DFT results

Formula  System  Method  Remark  Result
acetylacetone (enol) adsorbed on Si(100)-(2×1), with one OH and one H on each dimer, and every OH on the same side of the row  coverage 0.85 per nm², intact  r²SCAN+rVV10  at best metastable, as a reacted form is lower in r2SCAN+rVV10  surface distortion energy 0.09 eV; deformation energy of the adsorbate 0.04 eV; adsorbate-surface interaction energy relative to the deformed fragments -0.81 eV; E_ads,nl (nonlocal dispersion part of the adsorption energy) -0.28 eV
SiMe3F adsorbed on hydroxylated α-Al2O3(0001), with 15.3 bridging OH per nm²  coverage 0.73 per nm², intact  r²SCAN+rVV10  -  surface distortion energy 0.04 eV; deformation energy of the adsorbate 0.02 eV; adsorbate-surface interaction energy relative to the deformed fragments -0.58 eV; E_ads,nl (nonlocal dispersion part of the adsorption energy) -0.27 eV
BF₃ on α-cristobalite SiO₂(101) with 2.4 trimethylsiloxy and 2.4 OH groups per nm²  coverage 0.61 per nm², intact  r²SCAN+rVV10  distant slab atoms move, so it may depend on the cell's size; one of several forms of this termination  surface distortion energy 0.29 eV; deformation energy of the adsorbate 0.83 eV; adsorbate-surface interaction energy relative to the deformed fragments -1.76 eV; E_ads,nl (nonlocal dispersion part of the adsorption energy) -0.24 eV; ΔZPE of adsorption 0.02 eV; ω_max of the adsorbate (harmonic) 1275 cm^-1
AlMe2Cl adsorbed on β-Si3N4(0001) with 6.0 Cl and 6.0 NH per nm²  coverage 0.67 per nm², intact  r²SCAN+rVV10  at best metastable, as a reacted form is lower in r2SCAN+rVV10  surface distortion energy 0.02 eV; deformation energy of the adsorbate 0.04 eV; adsorbate-surface interaction energy relative to the deformed fragments -0.49 eV; E_ads,nl (nonlocal dispersion part of the adsorption energy) -0.25 eV
trisilylamine adsorbed on bare Cu(111)  coverage 1.14 per nm², intact  r²SCAN+rVV10  -  surface distortion energy 0.12 eV; deformation energy of the adsorbate 2.06 eV; adsorbate-surface interaction energy relative to the deformed fragments -3.49 eV; E_ads,nl (nonlocal dispersion part of the adsorption energy) -0.69 eV
NEt3 adsorbed on Co(0001), with a full layer of H in fcc hollows  coverage 1.19 per nm², intact  r²SCAN+rVV10  -  surface distortion energy 0.01 eV; deformation energy of the adsorbate 0.06 eV; adsorbate-surface interaction energy relative to the deformed fragments -0.67 eV; E_ads,nl (nonlocal dispersion part of the adsorption energy) -0.50 eV
CF₄ adsorbed at the bare (100) facet of TiN  coverage 0.86 per nm², intact  r²SCAN+rVV10  the program warned about an electronic state  surface distortion energy 0.00 eV; deformation energy of the adsorbate 0.00 eV; adsorbate-surface interaction energy relative to the deformed fragments -0.33 eV; E_ads,nl (nonlocal dispersion part of the adsorption energy) -0.21 eV; ΔZPE of adsorption 0.01 eV; ω_max of the adsorbate (harmonic) 1249 cm^-1
Zr(NMe2)4 adsorbed on bare anatase TiO2(101)  coverage 0.52 per nm², intact  r²SCAN+rVV10  partly dissociated, with a bond stretched by over 18%  surface distortion energy 2.67 eV; deformation energy of the adsorbate 3.78 eV; adsorbate-surface interaction energy relative to the deformed fragments -10.22 eV; E_ads,nl (nonlocal dispersion part of the adsorption energy) -1.15 eV
PH₃ adsorbed on Si₀.₅Ge₀.₅(100) terminated by OH at every dimer Si and H at every dimer Ge, on alternating sides of the row  coverage 0.82 per nm², intact  r²SCAN+rVV10  one random arrangement of the alloy  surface distortion energy 0.02 eV; deformation energy of the adsorbate 0.01 eV; adsorbate-surface interaction energy relative to the deformed fragments -0.36 eV; E_ads,nl (nonlocal dispersion part of the adsorption energy) -0.11 eV; ΔZPE of adsorption 0.05 eV; ω_max of the adsorbate (harmonic) 2429 cm^-1
tBuNH2 adsorbed on hydroxylated monoclinic HfO2(-111), with 2.3 terminal OH and 2.3 bridging OH per nm²  coverage 0.76 per nm², intact  r²SCAN+rVV10  -  surface distortion energy 0.28 eV; deformation energy of the adsorbate 0.06 eV; adsorbate-surface interaction energy relative to the deformed fragments -1.95 eV; E_ads,nl (nonlocal dispersion part of the adsorption energy) -0.41 eV
2,2,6,6-tetramethyl-3,5-heptanedione (enol) adsorbed on bare Ru(0001)  coverage 0.63 per nm², intact  r²SCAN+rVV10  -  surface distortion energy 0.33 eV; deformation energy of the adsorbate 2.66 eV; adsorbate-surface interaction energy relative to the deformed fragments -5.44 eV; E_ads,nl (nonlocal dispersion part of the adsorption energy) -1.29 eV
AlCl₃ on Ge(100)-(2×1) with each dimer atom capped by a single Cl  coverage 0.78 per nm², intact  r²SCAN+rVV10  -  surface distortion energy 0.36 eV; deformation energy of the adsorbate 0.10 eV; adsorbate-surface interaction energy relative to the deformed fragments -1.29 eV; E_ads,nl (nonlocal dispersion part of the adsorption energy) -0.53 eV; ΔZPE of adsorption 0.03 eV; ω_max of the adsorbate (harmonic) 588 cm^-1